(100) Ca2CrN3 surface (space group P-1), 4.7 Å film by optB86b-vdW (remark: doubtful: it includes the strain energy of another functional's geometry) -> surface energy 1.12 J/m²